Calculations on an In atom (with a share of the trapped electrons; neighbours O at 2.11, 2.12, 2.18 and 2.28 Å; nearest metal Zn at 3.07 Å; 2.79 Å from the defect) at interstitial H (charge -1; as a hydroxyl; nearest metals Zn at 2.4 Å, Zn at 2.7 Å, Zn at 2.7 Å, In at 2.8 Å and In at 2.9 Å) in a-InZnO (In:Zn = 2:1) with LAK ΔSCF on r2SCAN geometries (remark: not checked against measurements; a learned potential made the glass; it may ionize in a larger cell; metals trap two of the electrons, and in HSE06 such forms are almost never as stable as charge +1; includes a lasting rearrangement of the glass; without the cell's charged background, about 0.2 eV higher per unit of positive charge) yield a core-level In 3d binding-energy shift (relative to its element's mean in the defect-free film) of -0.31 eV.